TaSi₂ (001) (I4/mmm), slab thickness = 12.2 Å / PBE (remark: doubtful: it includes the strain energy of another functional's geometry) / surface energy 1.95 J/m²